Calculated properties

r2SCAN+rVV10 gives Sn at the Nb position (Sn_Nb) in hexagonal Nb3S4 (P63/m) (sublattice concentration 1/12) a DOS near EF (about ±0.4 eV) of 0.362 states/eV per atom.